{"compound": "TiTaN2", "space_group": "I41/amd", "system": "neutral Ti vacancy, removed Ti referred to the pure element", "method": "RPBE on rescaled r²SCAN geometries", "remark": "not checked against measurements; the real crystal is probably full of vacancies, unlike this ideal one", "formation energy [eV]": 1.0}